Simulation summary

When a (001) film of HfSnO4 (about 10 Å thick (on the ordered crystal's own axes)) is calculated with r2SCAN meta-GGA, the E$_{vac}$ − E$_{VBM}$ is 7.06 eV. When O substituting for F (site 2 of 6) in a sheet of ZnBi2F12 (2.78% O) is calculated with r2SCAN meta-GGA, the E$_{vac}$ − E$_{VBM}$ is 10.25 eV. We ran WC on the (11-20) surface of SrHOBr (space group P63mc) (6.2 Å film) and found that its E$_{vac}$ − E$_{VBM}$ is 5.50 eV. We ran DFT (PBEsol) on the (100) surface of tetragonal O2 Pb1 (space group No. 87) (thickness t = 11.2 Å) and found that its E$_{vac}$ − E$_{VBM}$ is 7.26 eV. We ran r²SCAN+D3(BJ) on a sheet of As2S2Se (space group P21/c) (2 layers) and found that its E$_{vac}$ − E$_{VBM}$ is 5.80 eV. We ran HSE06+D3 on a two-dimensional structure of monoclinic Bi2 S1 Sb2 Te5 (space group No. 10) (2-layer) and found that its E$_{vac}$ − E$_{VBM}$ is 5.26 eV. We ran LDA+U on a Pb atom occupying a Bi lattice site in a sheet of Bi2 F8 Ni1 (on 1 of 6 sublattice sites) (remark: not the ground state) and found that its E$_{vac}$ − E$_{VBM}$ is 8.27 eV. We ran DFT (PBEsol) on the (100) surface of monoclinic Al2 As1 Ga4 Sb5 (space group No. 5) (thickness t = 19.2 Å) and found that its E$_{vac}$ − E$_{VBM}$ is 4.65 eV. We ran DFT-LDA on a two-dimensional structure of trigonal Hf1 S6 Zr2 (space group No. 162) (3-layer) and found that its E$_{vac}$ − E$_{VBM}$ is 6.56 eV. When the (100) surface of orthorhombic Bi1 Li1 Sr1 (space group No. 62) (thickness t = 8.1 Å) is calculated with r2SCAN meta-GGA, the E$_{vac}$ − E$_{VBM}$ is 3.86 eV. When the (100) surface of monoclinic Al2 As1 In3 Sb4 (space group No. 5) (thickness t = 5.0 Å) is calculated with DFT (PBEsol), the E$_{vac}$ − E$_{VBM}$ is 4.68 eV. When the (010) surface of monoclinic Au1 La1 S2 (space group No. 12) (thickness t = 9.2 Å) is calculated with PBEsol+D3(BJ), the E$_{vac}$ − E$_{VBM}$ is 5.02 eV. When the (10-11) surface of rhombohedral Ag2 Ca1 Li2 P2 (space group No. 166) (thickness t = 10.9 Å) is calculated with GAM, the E$_{vac}$ − E$_{VBM}$ is 3.55 eV. When a two-dimensional structure of ordered WS$_{1.5}$Te$_{0.5}$ is calculated with rMGGAC (remark: doubtful), the E$_{vac}$ − E$_{VBM}$ is 6.03 eV. We ran DFT-LDA on the (010) surface of monoclinic Ca1 Nb2 O6 (space group No. 12) (thickness t = 7.6 Å) and found that its E$_{vac}$ − E$_{VBM}$ is 6.96 eV. We ran SCAN+rVV10 on a two-dimensional structure of monoclinic Hf3 S6 Se2 Ti1 (space group No. 8) (1 ML) and found that its E$_{vac}$ − E$_{VBM}$ is 6.20 eV. When the (100) surface of monoclinic Au1 Rb1 S2 Se1 (space group No. 15) (thickness t = 12.1 Å) is calculated with sX-LDA, the E$_{vac}$ − E$_{VBM}$ is 5.40 eV. When the (100) surface of In4GaAs4Sb (space group Imm2) (8.6 Å film) is calculated with r2SCAN meta-GGA, the E$_{vac}$ − E$_{VBM}$ is 4.89 eV. We ran HSE06 hybrid DFT on the (0001) surface of trigonal Bi2 Cl9 Cs3 (space group No. 150) (thickness t = 9.4 Å) and found that its E$_{vac}$ − E$_{VBM}$ is 6.93 eV. We ran HISS on the (100) surface of tetragonal Al2 Ga1 N3 (space group No. 119) (thickness t = 6.3 Å) and found that its E$_{vac}$ − E$_{VBM}$ is 6.88 eV. When the (100) surface of Ni5O8 (space group C2/m) (4.5 Å film) is calculated with r2SCAN meta-GGA (remark: not the ground state), the E$_{vac}$ − E$_{VBM}$ is 5.99 eV. We ran HSE06 hybrid DFT on neutral antisite Ge on the S sublattice (site 3 of 3) in a sheet of Ge1 In1 S3 (30-site supercell) (remark: doubtful) and found that its E$_{vac}$ − E$_{VBM}$ is 5.70 eV. When a sheet of Zr2SSe3 (space group Pmn21) (2 layers) is calculated with r²SCAN+D3(BJ) (remark: doubtful), the E$_{vac}$ − E$_{VBM}$ is 5.98 eV. We ran PBEsol+D3(BJ) on the (001) surface of orthorhombic Ca1 O3 Pb1 (space group No. 62) (thickness t = 11.3 Å) and found that its E$_{vac}$ − E$_{VBM}$ is 6.09 eV. When the (111) surface of vacancy-ordered double perovskite Rb2PdI6 (12.8 Å film) is calculated with rev-vdW-DF2, the E$_{vac}$ − E$_{VBM}$ is 5.40 eV. When the (100) surface of tetragonal Ca1 H4 K1 Rb1 (space group No. 107) (thickness t = 11.0 Å) is calculated with HSE06 hybrid DFT, the E$_{vac}$ − E$_{VBM}$ is 4.65 eV. When the (100) surface of monoclinic Cl5 Cs2 Tl3 (space group No. 12) (thickness t = 13.3 Å) is calculated with HISS, the E$_{vac}$ − E$_{VBM}$ is 6.13 eV. When the (100) surface of monoclinic Cd1 Cl4 K2 (space group No. 12) (thickness t = 17.2 Å) is calculated with r2SCAN meta-GGA, the E$_{vac}$ − E$_{VBM}$ is 6.41 eV. When a sheet of W2Mo3S2Se8 (space group Cm) (2 layers) is calculated with HSE12s (remark: doubtful), the E$_{vac}$ − E$_{VBM}$ is 5.55 eV. We ran HLE17 on the (11-20) surface of trigonal Al4 As1 N2 P1 (space group No. 156) (thickness t = 3.5 Å) and found that its E$_{vac}$ − E$_{VBM}$ is 6.84 eV. When a two-dimensional structure of orthorhombic S4 Sn1 Zr1 (space group No. 31) (2-layer) is calculated with HLE17, the E$_{vac}$ − E$_{VBM}$ is 8.24 eV. When the (100) surface of Ba4SbTe2Cl (space group I4/mmm) (3.4 Å film) is calculated with r2SCAN meta-GGA, the E$_{vac}$ − E$_{VBM}$ is 3.07 eV.